DFT results

We ran DFT-PBEsol on BaBi2O6 (space group P-31m) and found that its E_f is -1.43 eV atom⁻¹.
When In2GaAl2As5 (space group R3m) is calculated with r²SCAN+D3(BJ)-ATM, the E_f is -0.45 eV atom⁻¹.
We ran DFT (LDA) on RhCu3 (space group Pmmm) and found that its E_f is 0.08 eV atom⁻¹.
When ZrVMo (space group Imma) is calculated with SCAN (remark: doubtful: it includes the strain energy of another functional's geometry), the E_f is -0.13 eV atom⁻¹.
We ran r²SCAN+D3(BJ)-ATM on ScIr2AuB2 (space group Cmmm) and found that its E_f is -0.36 eV atom⁻¹.
We ran DFT-PBEsol on In3GaN4 (space group P-4m2) and found that its E_f is -0.10 eV atom⁻¹.
When SrLaAg2P2 (space group P-3m1) is calculated with DFT-PBEsol, the E_f is -0.83 eV atom⁻¹.
We ran PET-OMAD-S (machine-learned potential) on CuAu-ordered copper aluminum disulfide and found that its E_f is -0.83 eV atom⁻¹.
When SrLiSb (space group P-6m2) is calculated with r²SCAN+SOC, the E_f is -1.04 eV atom⁻¹.
When Y3AgZn3Si2 (space group P-62m) is calculated with vdW-DF-cx (remark: doubtful: it includes the strain energy of another functional's geometry), the E_f is -0.62 eV atom⁻¹.
We ran DFT-HSE06 on NiGaSn (space group F-43m) (remark: doubtful: it includes the strain energy of another functional's geometry) and found that its E_f is -0.31 eV atom⁻¹.
When AgCd2AlS4 (space group I-42m) is calculated with DFT-PBEsol, the E_f is -0.71 eV atom⁻¹.
We ran DFT-PBEsol on Ba3Sc2O6 (space group I4/mmm) and found that its E_f is -3.14 eV atom⁻¹.
When CuAg (space group P-6m2) is calculated with TPSS, the E_f is 0.14 eV atom⁻¹.
When Cd2Al2Se5 (space group P-3m1) is calculated with SevenNet-l3i5+D3(BJ) (machine-learned potential), the E_f is -0.65 eV atom⁻¹.
We ran RPA@r²SCAN on LiZrPdAl (space group F-43m) and found that its E_f is -0.66 eV atom⁻¹.
We ran DFT-HSE06 on W3MoC4 (space group Pmm2) (remark: doubtful: it includes the strain energy of another functional's geometry) and found that its E_f is -0.21 eV atom⁻¹.
When Fe2Pt3Co (space group C2/m) is calculated with DFT-HSE06, the E_f is -0.58 eV atom⁻¹.
When AsSeCl (space group P3m1) is calculated with SG4 (remark: doubtful: it includes the strain energy of another functional's geometry), the E_f is -0.37 eV atom⁻¹.
We ran DFT-PBEsol on HfC2 (space group P6/mmm) and found that its E_f is 0.71 eV atom⁻¹.
We ran DFT (LDA) on Ra2YPO6 (space group Fm-3m) (remark: doubtful: it includes the strain energy of another functional's geometry) and found that its E_f is -3.14 eV atom⁻¹.
We ran DFT-r2SCAN on Sn2F3I (space group Cmcm) and found that its E_f is -1.99 eV atom⁻¹.
When Ga2Al3P3As2 (space group R3m) is calculated with vdW-DF-cx (remark: doubtful: it includes the strain energy of another functional's geometry), the E_f is -0.47 eV atom⁻¹.
We ran DFT-PBEsol on Mg3ZnSe4 (space group P-43m) and found that its E_f is -1.07 eV atom⁻¹.